Relaxed structures from a DFT study of O on As's site at the antiphase boundary on (110) in GaAs (F-43m); after sliding sideways from the ideal structure

They can include metastable forms, forms that only their symmetry keeps from distorting, and reference structures, such as a clean host or a free molecule. Many lattices were held, and may come from another functional. Learned potentials proposed many of the starting structures, and made any amorphous part.

A periodic cell with the fault and a point defect at one site (107 As, 108 Ga and 1 O atoms, charge +1), relaxed in r2SCAN:
216
Lattice="0 11.3437 0 -12.0318 0 0 0 0 36.1827" pbc="T T T"
Ga -10.026 3.266 0.582
As -7.977 4.455 0.946
As -0.044 4.454 0.946
Ga -6.002 2.976 0.973
Ga -2.019 2.976 0.973
As -4.01 4.423 0.966
Ga -10.026 8.696 0.961
Ga -6.06 8.743 1.024
Ga -1.96 8.743 1.024
As -4.01 10.106 0.963
As -11.959 10.2 1.031
As -8.093 10.2 1.031
Ga -4.011 0.163 2.958
As -6.107 1.571 2.99
As -1.915 1.571 2.99
Ga -12.008 5.833 2.979
Ga -8.046 5.833 2.979
Ga -4.011 5.844 2.957
As -6.034 7.249 2.983
As -1.989 7.25 2.983
As -10.027 7.269 2.978
Ga -11.759 0.291 3.074
Ga -8.294 0.289 3.074
O -10.026 1.3 3.375
Ga -10.028 2.719 4.807
As -11.966 4.305 4.886
As -8.09 4.304 4.885
As -4.012 4.431 4.949
Ga -6.011 3.014 4.971
Ga -2.013 3.015 4.971
Ga -10.028 8.666 5.013
Ga -6.026 8.706 4.963
Ga -1.997 8.706 4.963
As -11.997 10.113 4.974
As -8.058 10.113 4.974
As -4.012 10.105 4.952
As -10.028 1.414 6.939
As -6.017 1.488 6.94
As -2.008 1.489 6.94
As -10.028 7.122 6.941
As -6.046 7.142 6.902
As -1.979 7.142 6.902
Ga -12.006 5.633 7.008
Ga -8.051 5.632 7.007
Ga -4.013 5.72 7.04
Ga -8.005 0.008 7.09
Ga -4.012 0.033 7.061
Ga -0.02 0.008 7.089
Ga -8.017 4.181 8.934
Ga -4.013 4.213 8.939
Ga -0.009 4.181 8.934
Ga -4.013 9.841 8.925
As -10.029 2.735 9.011
As -6.008 2.741 9.044
As -2.017 2.741 9.044
As -10.029 8.396 9.039
As -6.022 8.378 9.027
As -2.003 8.378 9.027
Ga -8.013 9.842 8.962
Ga -0.012 9.842 8.962
Ga -10.029 1.213 10.999
Ga -6.011 1.211 11.012
Ga -2.014 1.211 11.012
As -8.026 5.472 11.025
As -4.013 5.475 11.042
As 0.001 5.472 11.025
Ga -10.029 6.884 11.016
Ga -6.019 6.878 11.014
Ga -2.006 6.879 11.014
As -8.022 11.148 11.038
As -4.013 11.132 11.023
As -0.004 11.149 11.038
As -10.029 2.655 12.998
As -6.017 2.654 13.008
As -2.008 2.654 13.008
Ga -8.023 4.07 13.034
Ga -4.013 4.07 13.045
Ga -0.002 4.071 13.034
As -10.029 8.331 13.009
As -6.02 8.33 13.005
As -2.005 8.33 13.005
Ga -8.024 9.748 13.046
Ga -4.013 9.744 13.039
Ga -0.001 9.748 13.046
Ga -10.028 1.241 15.022
Ga -6.017 1.24 15.028
Ga -2.007 1.24 15.028
As -8.023 5.495 15.029
As -4.012 5.497 15.035
As -0.002 5.495 15.029
Ga -10.028 6.912 15.025
Ga -6.019 6.913 15.024
Ga -2.006 6.913 15.024
As -8.023 11.169 15.039
As -4.012 11.167 15.033
As -0.002 11.169 15.039
As -10.028 2.665 17.03
As -6.017 2.665 17.034
As -2.007 2.665 17.035
Ga -8.022 4.082 17.035
Ga -4.012 4.083 17.039
Ga -0.001 4.082 17.035
As -10.028 8.335 17.034
As -6.017 8.335 17.033
As -2.006 8.336 17.033
Ga -8.023 9.753 17.04
Ga -4.012 9.753 17.036
Ga -0.001 9.753 17.04
Ga -10.027 1.25 19.046
Ga -6.016 1.251 19.048
Ga -2.006 1.25 19.049
As -8.022 5.506 19.032
As -4.011 5.506 19.036
As -0.001 5.506 19.032
Ga -10.027 6.922 19.048
Ga -6.017 6.922 19.048
Ga -2.006 6.922 19.048
As -8.022 11.178 19.036
As -4.011 11.177 19.033
As -0.001 11.178 19.036
Ga -8.021 4.092 21.032
Ga -4.011 4.093 21.036
Ga 0 4.092 21.033
Ga -8.021 9.765 21.036
Ga -4.011 9.765 21.034
Ga 0 9.765 21.036
As -10.026 2.676 21.058
As -6.016 2.676 21.06
As -2.006 2.676 21.06
As -10.027 8.348 21.06
As -6.016 8.348 21.06
As -2.005 8.348 21.06
As -8.021 5.503 23.034
As -4.01 5.503 23.038
As 0 5.503 23.034
As -8.021 11.175 23.038
As -4.01 11.175 23.036
As 0 11.175 23.039
Ga -10.026 1.241 23.06
Ga -6.015 1.242 23.062
Ga -2.005 1.242 23.062
Ga -10.026 6.913 23.061
Ga -6.016 6.913 23.061
Ga -2.005 6.913 23.061
As -10.026 2.77 25.028
As -6.015 2.771 25.03
As -2.005 2.771 25.03
As -10.026 8.441 25.029
As -6.015 8.441 25.03
As -2.005 8.441 25.03
Ga -8.021 4.225 25.132
Ga -4.01 4.226 25.136
Ga 0.001 4.225 25.132
Ga -8.02 9.896 25.136
Ga -4.01 9.896 25.134
Ga 0 9.896 25.136
Ga -8.018 0.06 27.026
Ga -4.01 0.061 27.022
Ga -0.001 0.06 27.027
Ga -8.02 5.734 27.02
Ga -4.01 5.733 27.027
Ga 0.001 5.734 27.02
As -10.025 1.514 27.132
As -6.014 1.516 27.135
As -2.005 1.516 27.136
As -10.026 7.191 27.137
As -6.015 7.189 27.137
As -2.004 7.189 27.138
Ga -10.026 3.044 29.088
Ga -6.013 3.042 29.097
Ga -2.006 3.042 29.097
As -8.02 4.452 29.123
As -4.01 4.454 29.133
As 0 4.452 29.123
Ga -10.025 8.718 29.098
Ga -6.014 8.716 29.1
Ga -2.005 8.716 29.1
As -8.019 10.128 29.135
As -4.009 10.127 29.128
As 0 10.128 29.135
Ga -8.012 0.19 31.136
Ga -4.009 0.186 31.127
Ga -0.007 0.19 31.136
As -10.025 1.6 31.094
As -6.01 1.611 31.11
As -2.009 1.611 31.111
Ga -8.018 5.864 31.114
Ga -4.009 5.86 31.131
Ga -0.001 5.864 31.115
As -10.025 7.278 31.103
As -6.014 7.278 31.108
As -2.005 7.278 31.109
Ga -6.003 3.031 33.119
Ga -2.016 3.032 33.119
Ga -10.025 3.052 33.07
As -8.011 4.45 33.123
As -0.008 4.45 33.123
Ga -10.025 8.697 33.111
Ga -6.015 8.693 33.12
Ga -2.004 8.693 33.12
As -8.02 10.112 33.142
As -4.01 10.108 33.13
As 0.001 10.112 33.142
As -4.01 4.471 33.157
Ga -7.995 0.174 35.146
Ga -4.01 0.168 35.132
Ga -0.025 0.174 35.146
As -10.026 1.569 35.075
As -6.006 1.601 35.128
As -2.014 1.601 35.128
Ga -8.011 5.887 35.101
Ga -0.008 5.887 35.101
As -10.026 7.286 35.133
Ga -4.01 5.885 35.171
As -6.024 7.321 35.173
As -1.995 7.321 35.173

A periodic cell with the fault and a point defect at one site (107 As, 108 Ga and 1 O atoms, charge +1), relaxed in r2SCAN:
216
Lattice="0 11.3437 0 -12.0318 0 0 0 0 36.1827" pbc="T T T"
Ga -1.995 3 0.941
As -4.04 10.084 0.945
As -0.019 10.056 0.911
Ga -5.987 3.011 0.954
As -11.959 4.317 1.028
As -8.006 4.397 0.988
As -3.993 4.429 0.954
Ga -2.056 8.633 0.961
Ga -10.019 8.661 0.987
Ga -6.081 8.726 1
As -8.102 10.193 1.02
Ga -9.919 2.872 1.234
Ga -4.096 0.132 2.944
Ga -8.218 0.442 2.947
Ga -0.382 11.261 2.942
As -6.057 1.62 2.976
As -2.089 1.605 2.975
O -9.65 1.856 2.957
Ga -8 5.844 2.952
Ga -4.022 5.841 2.952
Ga -0.011 5.812 2.955
As -10.033 7.232 2.979
As -2.01 7.239 2.98
As -6.025 7.279 2.982
Ga -9.908 2.877 4.683
As -11.946 4.321 4.878
As -8.003 4.408 4.918
Ga -6.085 8.762 4.938
As -8.112 10.221 4.884
Ga -5.981 3.034 4.984
Ga -1.987 3.021 4.999
As -3.985 4.444 4.954
Ga -10.024 8.69 4.951
Ga -2.061 8.666 4.978
As -4.043 10.112 4.957
As -0.021 10.083 4.988
As -10.015 1.463 6.819
As -6.024 1.502 6.938
As -2.019 1.501 6.949
As -1.99 7.137 6.919
As -10.027 7.175 6.917
As -6.055 7.205 6.897
Ga -8.026 0.028 7.049
Ga -11.99 5.658 6.997
Ga -8.038 5.703 7.032
Ga -4.04 5.746 7.038
Ga -4.026 0.046 7.062
Ga -0.008 0.066 7.068
As -10.029 2.748 8.944
Ga -8.026 4.211 8.925
Ga -4.032 4.236 8.937
Ga -0.001 4.206 8.921
Ga -12.026 9.878 8.939
Ga -8.017 9.874 8.94
Ga -4.008 9.866 8.932
As -6.022 2.76 9.039
As -2.022 2.776 9.038
As -10.026 8.42 9.031
As -6.021 8.416 9.031
As -1.992 8.411 9.02
Ga -10.028 1.236 10.963
Ga -6.014 1.232 11.009
Ga -2.014 1.24 11.008
As -12.029 5.488 11.019
As -8.029 5.487 11.025
As -4.012 5.5 11.037
Ga -10.029 6.902 11.009
Ga -6.023 6.9 11.009
Ga -2.001 6.902 11.006
As -8.024 11.169 11.023
As -4.01 11.159 11.025
As -0.005 11.174 11.022
As -10.028 2.668 12.978
As -6.015 2.67 13.007
As -2.007 2.672 13.009
Ga -8.024 4.085 13.034
Ga -4.012 4.089 13.042
Ga 0.001 4.086 13.031
As -10.028 8.347 13.003
As -6.02 8.346 13.002
As -2.002 8.345 13.002
Ga -8.025 9.766 13.035
Ga -4.011 9.76 13.036
Ga 0 9.767 13.034
Ga -10.027 1.253 15.01
Ga -6.015 1.252 15.027
Ga -2.006 1.252 15.028
As -12.03 5.505 15.029
As -8.022 5.505 15.03
As -4.011 5.509 15.035
Ga -10.027 6.924 15.023
Ga -6.018 6.925 15.023
Ga -2.003 6.924 15.022
As -8.021 11.18 15.033
As -4.01 11.176 15.034
As 0 11.18 15.033
As -10.026 2.669 17.027
As -6.015 2.67 17.037
As -2.005 2.67 17.037
Ga -12.031 4.088 17.036
Ga -8.021 4.088 17.037
Ga -4.01 4.089 17.04
As -10.026 8.34 17.035
As -6.017 8.341 17.035
As -2.003 8.34 17.035
Ga -12.03 9.759 17.038
Ga -8.022 9.76 17.038
Ga -4.01 9.758 17.039
Ga -10.026 1.252 19.048
As -12.03 5.505 19.038
As -8.021 5.505 19.038
As -4.01 5.507 19.039
As -8.02 11.178 19.038
As -4.01 11.177 19.039
As 0.001 11.178 19.038
Ga -6.014 1.251 19.052
Ga -2.005 1.252 19.053
Ga -10.026 6.923 19.052
Ga -6.016 6.923 19.052
Ga -2.003 6.923 19.052
Ga -8.021 4.088 21.041
Ga -4.01 4.089 21.041
Ga 0.001 4.088 21.041
Ga -12.03 9.761 21.041
Ga -8.021 9.761 21.041
Ga -4.01 9.76 21.041
As -10.026 2.67 21.067
As -6.015 2.671 21.067
As -2.005 2.671 21.067
As -10.026 8.343 21.067
As -6.016 8.343 21.067
As -2.004 8.343 21.067
As -8.022 5.491 23.047
As -4.011 5.493 23.046
As 0.001 5.491 23.048
As -8.021 11.164 23.047
As -4.01 11.163 23.046
As 0 11.164 23.047
Ga -10.026 1.232 23.074
Ga -6.015 1.231 23.07
Ga -2.005 1.231 23.07
Ga -10.026 6.903 23.07
Ga -6.017 6.903 23.07
Ga -2.004 6.903 23.071
As -6.016 2.753 25.042
As -2.007 2.753 25.042
As -10.027 8.424 25.043
As -6.018 8.424 25.044
As -2.005 8.424 25.044
As -10.027 2.751 25.053
Ga -8.022 4.208 25.147
Ga -4.012 4.21 25.144
Ga -0.001 4.208 25.148
Ga -8.023 9.881 25.145
Ga -4.011 9.879 25.145
Ga 0 9.881 25.146
Ga -8.024 0.039 27.039
Ga -4.013 0.037 27.038
Ga -0.001 0.039 27.039
Ga -8.024 5.708 27.041
Ga -4.013 5.712 27.038
Ga -0.001 5.708 27.043
As -6.018 1.494 27.147
As -2.008 1.494 27.146
As -10.029 7.166 27.15
As -10.028 1.493 27.163
As -6.02 7.167 27.15
As -2.006 7.166 27.15
Ga -10.03 3.011 29.144
Ga -6.017 3.013 29.114
Ga -2.011 3.014 29.113
As -8.024 4.422 29.145
As -4.014 4.427 29.14
As -0.003 4.422 29.148
Ga -10.031 8.69 29.114
Ga -6.023 8.689 29.117
Ga -2.006 8.688 29.117
As -8.027 10.102 29.144
As -4.014 10.096 29.141
As -0.003 10.104 29.146
Ga -4.013 0.148 31.145
Ga -8.027 0.16 31.147
Ga -0.004 0.164 31.147
As -6.017 1.571 31.122
As -2.014 1.578 31.123
Ga -8.03 5.825 31.143
Ga -4.017 5.833 31.139
Ga 0 5.827 31.147
As -10.031 7.246 31.12
As -6.025 7.245 31.123
As -2.005 7.245 31.124
As -10.03 1.58 31.174
Ga -6.02 2.994 33.127
Ga -2.02 3.008 33.125
As -4.027 4.428 33.15
Ga -10.031 8.661 33.13
Ga -6.028 8.656 33.137
Ga -1.994 8.651 33.141
As -8.027 10.079 33.146
As -4.011 10.062 33.149
Ga -10.031 2.996 33.208
As -8.027 4.41 33.155
As -0.002 4.407 33.16
As -12.031 10.086 33.15
Ga -8.036 0.153 35.134
Ga -4.028 0.158 35.124
Ga -0.009 0.186 35.125
As -6.028 1.577 35.141
As -2.023 1.578 35.132
Ga -4.034 5.854 35.146
Ga -11.993 5.771 35.186
Ga -8.042 5.816 35.151
As -10.031 7.25 35.158
As -1.984 7.209 35.155
As -6.056 7.272 35.18
As -10.023 1.576 35.273

A periodic cell with the fault and a point defect at one site (107 As, 108 Ga and 1 O atoms, charge +1), relaxed in r2SCAN:
216
Lattice="0 11.3437 0 -12.0318 0 0 0 0 36.1827" pbc="T T T"
Ga -10.026 8.641 0.924
As -11.999 10.092 0.93
As -8.054 10.092 0.93
As -4.01 10.075 0.947
Ga -6.009 2.986 0.964
Ga -2.012 2.986 0.964
As -11.97 4.292 1.014
As -8.082 4.292 1.014
As -4.011 4.409 0.955
Ga -6.028 8.672 0.974
Ga -1.993 8.672 0.974
Ga -10.026 2.708 1.11
O -10.027 1.308 2.559
Ga -11.756 0.286 2.825
Ga -8.299 0.287 2.825
Ga -4.011 0.159 2.93
Ga -12.007 5.828 2.921
Ga -8.046 5.828 2.921
Ga -4.011 5.838 2.943
As -6.109 1.564 2.959
As -1.913 1.563 2.958
As -6.033 7.246 2.976
As -1.988 7.245 2.976
As -10.027 7.264 2.973
As -4.011 4.43 4.939
Ga -6.062 8.773 4.911
Ga -1.96 8.773 4.911
As -4.011 10.127 4.936
As -11.952 10.22 4.873
As -8.102 10.22 4.873
Ga -6.002 2.99 4.962
Ga -2.02 2.99 4.962
As -7.981 4.454 4.952
As -0.041 4.454 4.952
Ga -10.027 8.714 4.975
Ga -10.027 3.27 5.352
As -6.01 1.513 6.946
As -2.012 1.513 6.946
As -10.027 7.197 6.941
As -6.027 7.243 6.901
As -1.995 7.242 6.901
Ga -7.998 0.045 7.036
Ga -0.024 0.045 7.036
As -10.027 1.482 7.014
Ga -4.011 5.771 7.014
Ga -4.011 0.049 7.05
Ga -8.007 5.762 7.079
Ga -0.015 5.762 7.079
Ga -4.011 4.269 8.927
Ga -8.019 9.897 8.94
Ga -4.011 9.903 8.946
Ga -0.003 9.897 8.941
As -6.005 2.788 9.04
As -2.017 2.788 9.04
Ga -8.006 4.245 8.961
Ga -0.016 4.245 8.961
As -10.027 8.448 9.048
As -6.016 8.445 9.04
As -2.006 8.445 9.04
As -10.027 2.808 9.08
Ga -10.027 1.253 11.04
Ga -6.011 1.263 11.018
Ga -2.011 1.263 11.018
As -4.011 5.518 11.039
Ga -10.027 6.929 11.026
Ga -6.015 6.928 11.021
Ga -2.007 6.928 11.021
As -8.018 11.194 11.028
As -4.011 11.188 11.038
As -0.004 11.194 11.028
As -8.021 5.52 11.053
As -0.001 5.52 11.053
As -10.027 2.694 13.028
As -6.015 2.691 13.019
As -2.007 2.691 13.019
Ga -4.011 4.108 13.046
As -10.027 8.37 13.017
As -6.016 8.368 13.015
As -2.006 8.368 13.015
Ga -8.02 9.786 13.04
Ga -4.011 9.785 13.048
Ga -0.002 9.786 13.04
Ga -8.02 4.108 13.055
Ga -0.002 4.108 13.055
Ga -10.027 1.264 15.042
Ga -6.016 1.267 15.036
Ga -2.006 1.267 15.036
As -8.022 5.524 15.047
As -4.011 5.524 15.041
As 0 5.524 15.047
Ga -10.027 6.942 15.035
Ga -6.017 6.941 15.033
Ga -2.006 6.941 15.033
As -8.021 11.194 15.042
As -4.011 11.194 15.046
As -0.001 11.194 15.042
As -10.027 2.681 17.048
As -6.016 2.681 17.045
As -2.006 2.681 17.045
Ga -8.022 4.098 17.048
Ga -4.011 4.099 17.044
Ga -0.001 4.098 17.048
As -10.027 8.352 17.045
As -6.016 8.352 17.044
As -2.006 8.352 17.044
Ga -8.021 9.769 17.044
Ga -4.011 9.769 17.047
Ga -0.001 9.769 17.044
As -8.022 5.512 19.047
As -4.011 5.511 19.044
As -0.001 5.511 19.047
As -8.021 11.184 19.043
As -4.011 11.183 19.045
As -0.001 11.183 19.043
Ga -10.027 1.256 19.06
Ga -6.016 1.256 19.057
Ga -2.006 1.256 19.057
Ga -10.027 6.928 19.058
Ga -6.016 6.928 19.058
Ga -2.006 6.928 19.058
Ga -8.022 4.087 21.045
Ga -4.011 4.088 21.043
Ga -0.001 4.087 21.045
Ga -8.022 9.76 21.041
Ga -4.011 9.76 21.044
Ga -0.001 9.76 21.041
As -10.027 2.671 21.073
As -6.016 2.671 21.071
As -2.006 2.671 21.071
As -10.027 8.343 21.071
As -6.017 8.343 21.071
As -2.006 8.343 21.071
As -8.022 5.487 23.049
As -4.011 5.488 23.046
As 0 5.487 23.049
As -8.022 11.159 23.046
As -4.011 11.158 23.048
As -0.001 11.159 23.045
Ga -10.027 1.225 23.073
Ga -6.016 1.225 23.07
Ga -2.006 1.225 23.07
Ga -10.027 6.897 23.07
Ga -6.017 6.897 23.071
Ga -2.006 6.897 23.071
As -10.027 2.743 25.044
As -6.016 2.744 25.04
As -2.006 2.744 25.04
As -10.027 8.414 25.04
As -6.017 8.414 25.042
As -2.005 8.414 25.042
Ga -8.021 4.198 25.145
Ga -4.011 4.199 25.142
Ga -0.001 4.198 25.145
Ga -8.022 9.869 25.14
Ga -4.011 9.868 25.144
Ga 0 9.869 25.14
Ga -8.022 0.026 27.031
Ga -4.011 0.024 27.036
Ga 0 0.026 27.031
Ga -8.021 5.694 27.04
Ga -4.011 5.697 27.035
Ga -0.001 5.694 27.04
As -10.027 1.479 27.146
As -6.016 1.479 27.141
As -2.006 1.479 27.141
As -10.027 7.15 27.142
As -6.017 7.151 27.144
As -2.005 7.151 27.144
Ga -10.027 2.995 29.119
Ga -6.014 2.993 29.11
Ga -2.008 2.992 29.11
As -8.02 4.402 29.14
As -4.011 4.405 29.133
As -0.002 4.402 29.14
Ga -10.027 8.671 29.104
Ga -6.017 8.669 29.11
Ga -2.005 8.669 29.11
As -8.022 10.081 29.129
As -4.011 10.077 29.135
As 0 10.081 29.129
Ga -8.019 0.137 31.128
Ga -4.011 0.119 31.145
Ga -0.002 0.137 31.128
As -6.01 1.549 31.116
As -2.012 1.549 31.116
As -10.027 1.552 31.128
Ga -8.021 5.807 31.138
Ga -4.011 5.805 31.132
Ga 0 5.807 31.138
As -10.027 7.221 31.103
As -6.016 7.22 31.112
As -2.006 7.22 31.112
Ga -10.027 2.979 33.139
Ga -6.008 2.973 33.122
Ga -2.013 2.972 33.122
As -8.018 4.383 33.143
As -4.011 4.404 33.145
As -0.003 4.382 33.143
Ga -10.027 8.63 33.113
Ga -6.025 8.617 33.134
Ga -1.997 8.617 33.134
As -8.019 10.044 33.116
As -0.003 10.044 33.116
As -4.011 10.033 33.151
Ga -8.015 0.126 35.092
Ga -4.011 0.141 35.121
Ga -0.006 0.125 35.092
As -10.027 1.522 35.141
As -6.016 1.559 35.137
As -2.005 1.558 35.137
Ga -4.011 5.829 35.143
As -10.027 7.2 35.13
Ga -11.999 5.746 35.171
Ga -8.054 5.747 35.17
As -6.051 7.209 35.172
As -1.97 7.209 35.172

A periodic cell with the fault and a point defect at one site (107 As, 108 Ga and 1 O atoms, charge +1), relaxed in r2SCAN:
216
Lattice="0 11.3437 0 -12.0318 0 0 0 0 36.1827" pbc="T T T"
Ga -6.018 2.996 0.973
As -8.116 4.404 0.963
As -3.921 4.404 0.963
Ga -10.049 8.673 0.99
Ga -6.018 8.678 0.972
Ga -1.987 8.673 0.99
As -8.037 10.087 0.955
As -3.999 10.087 0.955
As -0.002 10.103 0.951
Ga -10.301 3.121 1.073
Ga -1.736 3.121 1.073
O -0.003 4.143 1.317
Ga -0.002 5.541 2.777
Ga -8.036 0.175 2.936
Ga -3.999 0.175 2.936
Ga -8.017 5.827 2.943
Ga -4.018 5.827 2.943
As -10.091 7.133 2.906
As -1.945 7.133 2.906
Ga -0.002 0.137 2.982
As -10.064 1.591 2.991
As -6.018 1.577 2.978
As -1.972 1.591 2.991
As -6.018 7.248 2.972
As -8.023 4.418 4.946
As -4.011 4.418 4.946
As -0.001 4.373 4.929
Ga -10.06 8.611 4.935
Ga -1.974 8.611 4.935
As -8.06 10.069 4.912
As -3.975 10.069 4.912
Ga -10.019 2.989 5.012
Ga -6.017 3.01 4.985
Ga -2.015 2.989 5.012
Ga -6.017 8.699 4.962
As -0.001 10.056 4.953
As -6.016 1.458 6.921
As -10.023 7.138 6.932
As -2.01 7.139 6.932
As -6.016 7.171 6.93
As -10.023 1.463 6.953
As -2.01 1.463 6.953
Ga -8.009 5.697 7.048
Ga -4.023 5.697 7.048
Ga 0 5.697 7.019
Ga -8.027 11.34 7.033
Ga -4.006 11.34 7.033
Ga 0 0.011 7.055
Ga -8.012 4.191 8.936
Ga -4.019 4.191 8.936
Ga 0 4.186 8.918
Ga -8.019 9.86 8.938
Ga -4.012 9.86 8.938
Ga 0 9.861 8.945
As -10.023 2.739 9.043
As -6.016 2.72 9.029
As -2.008 2.739 9.043
As -10.026 8.407 9.033
As -6.016 8.408 9.045
As -2.005 8.407 9.033
Ga -10.025 1.222 11.017
Ga -6.015 1.216 11.011
Ga -2.004 1.222 11.017
As -8.019 5.477 11.031
As -4.011 5.477 11.031
As 0.001 5.479 11.015
Ga -10.024 6.888 11.006
Ga -6.015 6.888 11.016
Ga -2.005 6.888 11.006
As -8.022 11.153 11.029
As -4.007 11.153 11.029
As 0.001 11.155 11.034
As -10.025 2.666 13.011
As -6.015 2.663 13.006
As -2.004 2.666 13.011
Ga -12.03 4.082 13.031
Ga -8.019 4.08 13.041
Ga -4.01 4.08 13.041
As -10.025 8.334 13.003
As -6.015 8.337 13.008
As -2.004 8.334 13.003
Ga -12.03 9.752 13.039
Ga -8.021 9.752 13.037
Ga -4.008 9.753 13.037
Ga -10.026 1.249 15.028
Ga -6.014 1.248 15.024
Ga -2.003 1.249 15.028
As -12.03 5.505 15.028
As -8.019 5.505 15.034
As -4.01 5.505 15.034
Ga -10.025 6.921 15.023
Ga -6.014 6.922 15.027
Ga -2.004 6.921 15.023
As -12.03 11.175 15.034
As -8.02 11.176 15.032
As -4.008 11.176 15.032
As -10.025 2.673 17.036
As -6.014 2.672 17.033
As -2.004 2.673 17.036
Ga -12.03 4.09 17.033
Ga -8.019 4.09 17.037
Ga -4.01 4.09 17.037
As -10.025 8.344 17.033
As -6.014 8.345 17.036
As -2.004 8.344 17.033
Ga -12.03 9.761 17.037
Ga -8.02 9.762 17.036
Ga -4.009 9.762 17.036
Ga -10.025 1.259 19.049
Ga -6.014 1.259 19.047
Ga -2.004 1.259 19.049
As -12.03 5.514 19.033
As -8.019 5.514 19.035
As -4.009 5.514 19.035
Ga -10.025 6.93 19.047
Ga -6.014 6.931 19.049
Ga -2.004 6.93 19.047
As -12.03 11.186 19.035
As -8.02 11.186 19.035
As -4.009 11.186 19.035
Ga -12.031 4.1 21.034
Ga -8.02 4.1 21.035
Ga -4.01 4.1 21.035
Ga -8.02 9.772 21.034
Ga -4.009 9.772 21.034
Ga 0.001 9.772 21.034
As -10.025 2.684 21.063
As -6.015 2.683 21.061
As -2.004 2.684 21.063
As -10.026 8.355 21.06
As -6.015 8.356 21.063
As -2.004 8.355 21.06
As -8.02 5.509 23.039
As -4.01 5.509 23.039
As 0.001 5.509 23.039
As -8.02 11.18 23.039
As -4.01 11.18 23.039
As 0.001 11.181 23.038
Ga -10.025 1.247 23.063
Ga -6.015 1.246 23.061
Ga -2.005 1.247 23.063
Ga -10.026 6.919 23.06
Ga -6.015 6.92 23.063
Ga -2.004 6.919 23.06
As -10.025 2.773 25.035
As -6.015 2.773 25.031
As -2.006 2.773 25.036
As -10.027 8.447 25.03
As -6.016 8.446 25.035
As -2.005 8.447 25.03
Ga -8.02 4.229 25.135
Ga -4.011 4.229 25.135
Ga 0 4.225 25.134
Ga -8.021 9.902 25.137
Ga -4.01 9.902 25.137
Ga 0 9.903 25.134
Ga -8.021 0.065 27.027
Ga -4.011 0.065 27.027
Ga 0 0.067 27.025
Ga -8.019 5.734 27.025
Ga -4.013 5.734 27.025
Ga 0 5.736 27.023
As -10.026 1.521 27.144
As -6.016 1.52 27.137
As -2.006 1.521 27.144
As -10.026 7.189 27.134
As -6.016 7.191 27.142
As -2.006 7.189 27.134
Ga -10.019 3.045 29.11
Ga -6.016 3.041 29.101
Ga -2.014 3.045 29.11
As -0.001 4.448 29.127
As -8.017 4.46 29.135
As -4.016 4.46 29.135
Ga -10.026 8.718 29.09
Ga -6.017 8.715 29.105
Ga -2.007 8.719 29.09
As -8.022 10.126 29.133
As -4.012 10.126 29.133
As -0.001 10.126 29.127
Ga -8.022 0.182 31.134
Ga -4.012 0.182 31.134
Ga -0.001 0.186 31.125
As -10.027 1.602 31.118
As -6.017 1.598 31.106
As -2.007 1.602 31.118
Ga -8.011 5.864 31.133
Ga -4.023 5.864 31.133
Ga -0.001 5.882 31.101
As -10.019 7.281 31.101
As -6.017 7.303 31.133
As -2.015 7.281 31.101
Ga -10.003 3.008 33.135
Ga -6.017 3.004 33.12
Ga -2.032 3.008 33.135
As -8.014 4.434 33.129
As -4.021 4.434 33.129
As -0.002 4.403 33.099
Ga -10.02 8.718 33.092
Ga -2.015 8.718 33.092
As -0.002 10.117 33.132
Ga -6.017 8.718 33.16
As -8.032 10.152 33.172
As -4.003 10.152 33.172
Ga -0.002 6.082 34.803
Ga -0.002 0.182 35.132
As -6.018 1.6 35.145
Ga -8.009 5.81 35.145
Ga -4.026 5.81 35.145
As -9.985 7.288 35.134
As -2.051 7.288 35.134
Ga -8.064 0.231 35.191
Ga -3.972 0.231 35.191
As -10.099 1.683 35.208
As -1.937 1.683 35.208
As -6.018 7.256 35.15
